First-principles data

## α-lanthanum sulfide
r2SCAN+rVV10 results
elastic stiffness constant C44: 36.9 GPa
elastic stiffness constant C55: 38.6 GPa
elastic stiffness constant C66: 42.6 GPa

## ScY3Si2 in Immm, No. 71
r²SCAN results
elastic stiffness constant C44: 49.0 GPa
elastic stiffness constant C55: 47.7 GPa
elastic stiffness constant C66: 58.0 GPa

## IrMn3Zr2 in R-3m, No. 166
r²SCAN results
elastic stiffness constant C11: 225 GPa
elastic stiffness constant C12: 70.6 GPa
elastic stiffness constant C13: 69.8 GPa
elastic stiffness constant C33: 290 GPa
elastic stiffness constant C44: 102 GPa
elastic stiffness constant C14: 13.9 GPa

## PtRhNb6 in Pm-3, No. 200
r²SCAN results
elastic stiffness constant C11: 390 GPa
elastic stiffness constant C12: 127 GPa
elastic stiffness constant C44: 70.1 GPa

## VSbSe4 in C2/m
r2SCAN+rVV10 results
elastic stiffness constant C44: 47.5 GPa
elastic stiffness constant C55: 14.1 GPa
elastic stiffness constant C66: 6.6 GPa
elastic stiffness constant C15: -1.3 GPa
elastic stiffness constant C25: -1.3 GPa
elastic stiffness constant C35: -16.6 GPa

## LiMn(SO4)(OH) in P21/c
r2SCAN+U results
elastic stiffness constant C46: 3.0 GPa

## PdRhLaCa in Amm2, No. 38
r²SCAN results
elastic stiffness constant C11: 99.4 GPa
elastic stiffness constant C12: 59.2 GPa
elastic stiffness constant C13: 56.5 GPa
elastic stiffness constant C22: 105 GPa
elastic stiffness constant C23: 42.3 GPa
elastic stiffness constant C33: 89.0 GPa

## Cs2CdCr4O14·2H2O in P-1
r²SCAN results
elastic stiffness constant C11: 30.1 GPa
elastic stiffness constant C12: 13.8 GPa
elastic stiffness constant C13: 18.7 GPa
elastic stiffness constant C22: 35.2 GPa
elastic stiffness constant C23: 20.8 GPa
elastic stiffness constant C33: 46.8 GPa

## C4H20MnN4O18V6 in P-1, No. 2
r2SCAN+U+rVV10 results
elastic stiffness constant C45: -3.3 GPa
elastic stiffness constant C46: 0.5 GPa
elastic stiffness constant C56: 3.4 GPa

## 3R-tungsten diselenide
r2SCAN+rVV10 results
elastic stiffness constant C11: 203 GPa
elastic stiffness constant C12: 43.0 GPa
elastic stiffness constant C13: 13.3 GPa
elastic stiffness constant C33: 44.3 GPa
elastic stiffness constant C44: 14.7 GPa
elastic stiffness constant C14: 3.6 GPa

## Er2Mg2Ru in I4/mmm
r²SCAN results
elastic stiffness constant C11: 139 GPa
elastic stiffness constant C12: 24.8 GPa
elastic stiffness constant C13: 43.1 GPa
elastic stiffness constant C33: 58.0 GPa
elastic stiffness constant C44: 45.3 GPa
elastic stiffness constant C66: 24.1 GPa

## CoFe3P4 in Pm, No. 6
r²SCAN results
elastic stiffness constant C46: -1.0 GPa